Simulation summary

the reaction Ti(C6H6)* → Ti* + C6H6* on Si/Ti-terminated C54-TiSi2(131) (axes a < b < c) was studied in r2SCAN+rVV10//rev-vdW-DF2 (remark: this method puts whole depositions too far uphill), where its reaction energy relative to isolated adsorbed species, without coadsorbate interactions equals 1.03 eV. Within HSE06, a defect pair of Sc incorporated on the Al sublattice and Mg incorporated on the Al sublattice in wurtzite aluminum nitride (charge 0, spin 1/2, about Cs symmetry, nucleus: Sc with 4 N at 2.04 to 2.05 Å, part of the defect, 4.98 Å from the atom with the most spin) (remark: not checked against measurements) is found to have a nuclear quadrupole coupling constant of ⁴⁵Sc of -9.37 MHz and a η of 0.12. The reaction O-AlEt(OH)* + H2O → O-Al(OH)2* + C2H6 (co-reactant's ligand exchange; following O-H* + AlEt3 → O-AlEt2* + C2H6 and then O-AlEt2* + H2O → O-AlEt(OH)* + C2H6; the grafted Al is bonded to one O and one OH of the surface) on α-cristobalite SiO2(101) with 4.9 single silanols per nm² (1.63 nm² cell) was studied in r2SCAN+rVV10 (remark: not checked against measurements; includes a rearrangement of the surface), where its reactant Ead (negative for exothermic adsorption) equals -1.11 eV. Within LAK with a full core hole on r2SCAN geometries, an O atom (neighbours In at 2.12 Å (which has 5 O), In at 2.17 Å (5 O), In at 2.22 Å (6 O)) in amorphous In-Zn oxide (In:Zn = 5:1) (defect-free, quenched sample 6, 1 eV broadening, energy scale calibrated to ZnO's measured peak) (remark: not checked against measurements; a learned potential made the glass) is found to have an O K-edge XAS peak cross-section (1st of 2 peaks) of 1.19 Mb and a cross section at the 2nd of 2 maxima in the O K-edge NEXAFS of 0.68 Mb. Within r2SCAN on HSE06 geometries, Mn incorporated on the Zr sublattice in baddeleyite (zirconium dioxide) (charge +2, spin 1/2, about C1 symmetry, nucleus: O with 1 Mn at 2.00 Å and 3 Zr at 2.21 to 2.64 Å, 2.0 Å from the atom with the most spin) (remark: the ground state is unsure; may be spin-contaminated; in a test radical the isotropic part was over 25% off the all-electron value) is found to have an isotropic hyperfine interaction with the oxygen-17 nucleus of 13.1 MHz and an A_dip(¹⁷O) (A∥ = A_iso + 2A_dip) of -11.7 MHz. An O atom (bonded to 2 In and 2 Zn at 1.89 to 2.33 Å) in amorphous oxide of In and Zn in the atomic ratio 1:2 (defect-free, melt-quenched sample 7) was studied in r2SCAN (remark: such values missed their lab check; a learned potential made the glass), where its ¹⁷O NMR quadrupolar coupling parameter C_Q equals 2.10 MHz and its quadrupole asymmetry parameter η equals 0.82. An ordered monolayer of the sulfonic acid C8H18O3S (R-SO3H → RSO3* + H*, R = octyl, H* on a surface anion) on adsorbate-free hexagonal-phase La2O3(0001) (coverage 2.99 molecules nm⁻², 2 per surface cell) was studied in BEEF-vdW on rev-vdW-DF2 geometries (remark: not checked against measurements; includes a rearrangement of the surface), where its ΔE_rxn per molecule (vs uncoated surface + gas, negative if favourable) equals -2.72 eV. HfO2 with the monoclinic P21/c structure and dual cation substitution by Sr (6.25%) and Ta (12.5%) (zero pressure, one Hf26Ta4Sr2O64 SQS) was studied in r2SCAN+rVV10 (remark: not checked against measurements), where its energy relative to the polar o-phase (Pca2_1) equals -54.8 meV per formula unit.